At the r²SCAN level, Ag2 Hg1 S4 Si1 (I4̄2m, #121) shows a cell parameter a of 5.569 Å and a length of lattice vector c of 11.56 Å. At the GGA-PBEsol level, a copper-for-iron substitution (site 3 of 3) in Fe5 Mn3 (R3̄m, #166) (20% Cu) shows a cell parameter a of 2.436 Å, a length of lattice vector c of 48.40 Å and an average distance from the impurity site to the 12 nearest atoms of 2.490 Å. According to r²SCAN, a lanthanum-for-strontium substitution in Ag3 Al2 Sr1 (P6/mmm, #191) (16.7% La) has a cell parameter a of 5.795 Å, a length of lattice vector c of 4.245 Å, an average distance from the impurity site to the 18 nearest atoms of 3.483 Å and a relative change in volume per atom of -0.395 %. At the r²SCAN level, Zr substituting for W (site 1 of 3) in W5Mo2C7 (P-6m2) (6.67% Zr) shows a cell parameter a of 2.929 Å, a length of lattice vector c of 19.89 Å, an average distance from the impurity site to the 6 nearest atoms of 2.293 Å and a relative change in volume per atom of 1.135 %. At the HSE level, a silicon-for-aluminum substitution in Al1 Cu1 I4 (I4̄, #82) (1 in 5) (remark: doubtful) shows a cell parameter a of 6.541 Å and a relative change in volume per atom of 0.442 %. According to GGA-PBEsol, Co2 Np1 Si2 (I4/mmm, #139) (remark: not the ground state) has a cell parameter a of 3.805 Å and a length of lattice vector c of 9.723 Å. In the lab, it shows a = 3.877, c = 9.732 Å (ThCr2Si2 type). According to r²SCAN, Ge3 Ru4 Ti1 (I4/mmm, #139) has a cell parameter a of 4.262 Å, a length of lattice vector c of 12.06 Å, a calculated density of 10.15 g/cc, an avg. NN distance r_NN of 2.590 Å and a minimum nearest-neighbour distance of 2.578 Å. According to r²SCAN, As1 Cd4 I1 Se2 (I4̄2m, #121) has a cell parameter a of 6.283 Å and a length of lattice vector c of 12.62 Å. According to r²SCAN, Lu substituting for Mo in alpha-MoB2 (P6/mmm) (25% Lu) has a cell parameter a of 3.065 Å, a length of lattice vector c of 3.368 Å, an average distance from the impurity site to the 12 nearest atoms of 2.454 Å and a relative change in volume per atom of 4.648 %. According to r²SCAN, Mg2MnGaN4 (Pmn21) has a cell parameter a of 6.372 Å, a b lattice parameter of 5.700 Å and a length of lattice vector c of 5.140 Å. At the r²SCAN level, As1 Cu1 O4 Tl2 (P2₁, #4) shows a cell parameter a of 6.286 Å, a b lattice parameter of 5.245 Å, a length of lattice vector c of 8.669 Å and a β (conventional cell) of 98.11 deg. According to r²SCAN, a silver-for-palladium substitution in Au1 Pd2 Zn3 (P4/mmm, #123) (12.5% Ag) has a cell parameter a of 2.984 Å, a length of lattice vector c of 9.874 Å, an average distance from the impurity site to the 12 nearest atoms of 2.800 Å and a relative change in volume per atom of 0.928 %.